compound & symmetry & theory & result \\
\hline
La$_{2}$Zn$_{4}$AlSi$_{3}$ & P$\bar{4}$m2, no. 115 & r2SCAN & color coordinate L* 79; a* value 0.00; CIELAB b* 0.00; C*$_{ab}$ 0.00 \\
RbCuCl3 & C2/c & r2SCAN & elastic tensor component C$_{46}$ -0.4 GPa \\